Calculated properties

Task: estimate the LDA result for a 2D sheet of ScSbSeTe<sub>2</sub> in #160 (1 layer) (remark: doubtful).
Answer: ionisation energy 4.52 eV

Q: What does HSE06@PBE give for Ag<sub>2</sub>BaS<sub>2</sub> (11-20) in #164 (8.8 Å film)?
A: The ionisation energy is 4.86 eV.

Task: estimate the PBE result for a 2D sheet of Pt<sub>3</sub>S<sub>3</sub>TeSe<sub>2</sub> (remark: doubtful).
Answer: ionisation energy 5.26 eV

Task: estimate the LDA result for the (11-20) surface of SnGeSTe in R3m (8.3 Å film).
Answer: ionisation energy 4.90 eV

Q: What does RPBE give for the (11-20) surface of Ca2NI in R-3m (5.6 Å film)?
A: The ionisation energy is 3.02 eV.

Q: What does HSE06 give for a 2D sheet of arsenic(III) selenide (As<sub>2</sub>Se<sub>3</sub>) in #12 (2 layers)?
A: The ionisation energy is 5.51 eV.

Q: What does HSEsol give for a (110) slab of tin(IV) oxide (SnO<sub>2</sub>) (about 7 Å thick, with Zr for the outermost Sn)?
A: The ionisation energy is 7.10 eV.

Q: What does LDA give for a 2D sheet of 3R-MoSSe in #160 (3 layers) (remark: doubtful)?
A: The ionisation energy is 5.98 eV.

Q: What does LDA give for SnGe<sub>2</sub>STe<sub>2</sub> (0 1 0) in #8 (8.4 Å film)?
A: The ionisation energy is 4.98 eV.

Q: What does LAK give for a (0001) slab of lutetium(III) oxide (Lu<sub>2</sub>O<sub>3</sub>) (about 12 Å thick, with S for the outermost O)?
A: The ionisation energy is 7.72 eV.

Q: What does vdW-DF give for a sheet of MoSeTe in Cm (1 layer) (remark: doubtful)?
A: The ionisation energy is 4.76 eV.

Q: What does LDA give for a 2D sheet of platinum disulphide (PtS<sub>2</sub>) in #164 (4 layers)?
A: The ionisation energy is 5.34 eV.

Task: estimate the HSE06 result for the (110) surface of LiAlH4 in P-43m (5.7 Å film).
Answer: ionisation energy 7.89 eV

Task: estimate the r2SCAN result for ordered Ge<sub>0.25</sub>Si<sub>0.75</sub> (1 0 0) in #12 (18.9 Å film, hydrogen-capped).
Answer: ionisation energy 4.76 eV

Q: What does r2SCAN give for H<sub>4</sub>NF (10-10) in #186 (7.5 Å film)?
A: The ionisation energy is 7.07 eV.

Q: What does PBE give for rhombohedral sodium metaniobate (11-20) in #161 (11.0 Å film)?
A: The ionisation energy is 6.46 eV.

Q: What does LDA give for a 2D sheet of beta-hafnium nitride bromide (1 layer)?
A: The ionisation energy is 6.32 eV.

Task: estimate the HSE06 result for a 2D sheet of indium(II) telluride (InTe) in #194 (2 layers).
Answer: ionisation energy 5.47 eV

Task: estimate the WC result for the (1 0 0) face of cotunnite (lead dichloride) (7.5 Å film).
Answer: ionisation energy 5.42 eV

Q: What does PBEsol give for TlAgTe (0 1 0) in #62 (4.9 Å film)?
A: The ionisation energy is 3.76 eV.

Task: estimate the LDA result for ordered Si<sub>0.5</sub>Sn<sub>0.5</sub> (0001) in #166 (6.9 Å film, hydrogen-capped).
Answer: ionisation energy 4.80 eV

Q: What does PBEsol give for ordered Cd<sub>0.5</sub>Zn<sub>0.5</sub>S (11-20) in #160 (5.9 Å film)?
A: The ionisation energy is 5.93 eV.

Q: What does LDA give for AlIn<sub>2</sub>Sb<sub>2</sub>As (11-20) in #156 (8.9 Å film)?
A: The ionisation energy is 4.95 eV.

Task: estimate the HSE06@PBE result for zincblende tin monocarbide (1 1 0) (8.9 Å film, hydrogen-capped).
Answer: ionisation energy 4.95 eV

Task: estimate the WC result for the (110) surface of TiRuTe in F-43m (8.6 Å film).
Answer: ionisation energy 4.09 eV

Task: estimate the LDA result for a 2D sheet of 3R-molybdenum(IV) selenide in #160 (1 layer).
Answer: ionisation energy 5.57 eV

Task: estimate the PBE result for a 2D sheet of ZrHf<sub>2</sub>S<sub>6</sub> in #12 (1 layer).
Answer: ionisation energy 6.48 eV

Task: estimate the r2SCAN+rVV10 result for a 2D sheet of GeSb<sub>2</sub>SeTe<sub>3</sub> in #8 (1 layer) (remark: doubtful).
Answer: ionisation energy 4.87 eV

Task: estimate the LDA result for a 2D sheet of lanthanum oxide iodide (LaOI) in #129 (2 layers).
Answer: ionisation energy 6.73 eV

Q: What does PBE give for In<sub>2</sub>CS (11-20) in #160 (7.7 Å film)?
A: The ionisation energy is 4.92 eV.

Task: estimate the PBE result for CdSrGeTe<sub>4</sub> (1 0 0) in #111 (21.0 Å film).
Answer: ionisation energy 5.33 eV

Task: estimate the PW91 result for c-boron nitride (1 1 0) (7.7 Å film).
Answer: ionisation energy 6.65 eV